Within r2SCAN+rVV10, an unsupported 8-cation-layer Hf0.5Zr0.5O2 (110) slab cleaved from the tetragonal P42/nmc phase (Miller indices referred to a 3.6 × 3.6 × 5.2 Å cell, alternating Hf and Zr planes, 2 H2O adsorbed per 26 Å² cell on each surface) (remark: not checked against measurements; it may have no barrier to the lower form; sensitive to the arrangement of H; only metastable; the k-mesh can miss a band edge) is found to have an electron affinity (from the bulk band edge, mean of both faces) of 1.22 eV.
an isolated slab with 8 metal-atom layers built from bulk P21/c HfO2 in the (001) orientation (clean slab) was studied in one-shot HSE06 on r2SCAN+rVV10 orbitals and geometries (remark: not checked against measurements; the k-mesh can miss a band edge), where its electron affinity (from the bulk band edge, mean of both faces) equals 2.74 eV.